DFT results

1. NaCl-type MgO–ZnO superlattice with (001) orientation, period of 1 + 1 cation planes, relaxed to zero stress: LDA (remark: not checked against measurements) energy relative to 0.5 rock-salt MgO + 0.5 wurtzite ZnO 91.3 meV per formula unit